Formula	Symmetry	System	Functional	Remark	Result
tetragonal Ti₂CO	I4₁/amd, no. 141	-	PBEsol+DMFT	-	largest persistent d-electron local moment in the paramagnet 0.079 Bohr magnetons; largest instantaneous d-shell moment m_inst 1.503 Bohr magnetons; quasiparticle mass enhancement factor m*/m_b 1.185
rhombohedral manganese(II) hexafluorotitanate	R3̄, no. 148	lattice fixed to that of MnNiF₆	PBEsol+DMFT	-	largest persistent d-electron local moment in the paramagnet 4.885 Bohr magnetons; largest instantaneous d-shell moment m_inst 4.896 Bohr magnetons
tetragonal RhTi₂	I4/mmm, no. 139	-3.6% (001) biaxial strain	PBEsol+DMFT	-	largest persistent d-electron local moment in the paramagnet 0.045 Bohr magnetons; largest instantaneous d-shell moment m_inst 1.620 Bohr magnetons; quasiparticle mass enhancement factor m*/m_b 1.138
tetragonal Ru₂Zr₂Ca	I4/mmm, no. 139	-	PBEsol+DMFT	-	largest persistent d-electron local moment in the paramagnet 0.034 Bohr magnetons; largest instantaneous d-shell moment m_inst 1.469 Bohr magnetons; quasiparticle mass enhancement factor m*/m_b 1.064
rhombohedral Al₄NiPtRh₂	R3̄m, no. 166	-	PBEsol+DMFT	-	largest persistent d-electron local moment in the paramagnet 0.136 Bohr magnetons; largest instantaneous d-shell moment m_inst 1.100 Bohr magnetons; quasiparticle mass enhancement factor m*/m_b 1.171
monoclinic CoAsS₄	C2/m, no. 12	-	PBEsol+DMFT	-	largest persistent d-electron local moment in the paramagnet 0.000 Bohr magnetons; largest instantaneous d-shell moment m_inst 1.315 Bohr magnetons
Co4GaAl3	Pmmm	-	PBEsol+DMFT	-	largest persistent d-electron local moment in the paramagnet 0.172 Bohr magnetons; largest instantaneous d-shell moment m_inst 1.342 Bohr magnetons; quasiparticle mass enhancement factor m*/m_b 1.409
B2 ZrCo	-	-	PBEsol+DMFT	not the ground state	largest persistent d-electron local moment in the paramagnet 0.570 Bohr magnetons; largest instantaneous d-shell moment m_inst 1.525 Bohr magnetons; quasiparticle mass enhancement factor m*/m_b 1.825
trigonal MoBaAsO₆	P312, no. 149	-	PBEsol+DMFT	-	largest persistent d-electron local moment in the paramagnet 0.774 Bohr magnetons; largest instantaneous d-shell moment m_inst 1.633 Bohr magnetons
orthorhombic NiZr₃O	Cmcm, no. 63	-0.75% (010) biaxial strain	PBEsol+DMFT	-	largest persistent d-electron local moment in the paramagnet 0.045 Bohr magnetons; largest instantaneous d-shell moment m_inst 1.060 Bohr magnetons; quasiparticle mass enhancement factor m*/m_b 1.058
orthorhombic In₂Cu₂NiCo₃	Fmmm, no. 69	-	PBEsol+DMFT	-	largest persistent d-electron local moment in the paramagnet 1.215 Bohr magnetons; largest instantaneous d-shell moment m_inst 1.684 Bohr magnetons; quasiparticle mass enhancement factor m*/m_b 4.003
orthorhombic TiHf₃CN₃	Pmmm, no. 47	-	PBEsol+DMFT	-	largest persistent d-electron local moment in the paramagnet 0.197 Bohr magnetons; largest instantaneous d-shell moment m_inst 1.452 Bohr magnetons; quasiparticle mass enhancement factor m*/m_b 1.171
Cu3Au-type Pt₃V	-	uniaxially strained by +2% along [111], zero transverse strain	PBEsol+DMFT	-	largest persistent d-electron local moment in the paramagnet 1.407 Bohr magnetons; largest instantaneous d-shell moment m_inst 2.245 Bohr magnetons; quasiparticle mass enhancement factor m*/m_b 2.143
D022 niobium trialuminide	-	-	PBEsol+DMFT	-	largest persistent d-electron local moment in the paramagnet 0.082 Bohr magnetons; largest instantaneous d-shell moment m_inst 1.700 Bohr magnetons; quasiparticle mass enhancement factor m*/m_b 1.085
trigonal In₃NiPd	P3m1, no. 156	-	PBEsol+DMFT	-	largest persistent d-electron local moment in the paramagnet 0.032 Bohr magnetons; largest instantaneous d-shell moment m_inst 0.954 Bohr magnetons; quasiparticle mass enhancement factor m*/m_b 1.134
tetragonal Ti₂GeSi₃	P4/nmm, no. 129	-	PBEsol+DMFT	-	largest persistent d-electron local moment in the paramagnet 0.185 Bohr magnetons; largest instantaneous d-shell moment m_inst 1.645 Bohr magnetons; quasiparticle mass enhancement factor m*/m_b 1.125